Within HISS+SOC, BaSrNi2O6 (No. 187) (remark: doubtful: the cell and its end members may not have kept one structure) is found to have an energy of mixing from BaNiO3 and SrNiO3 in the P63/mmc structure of 12.18 meV/atom.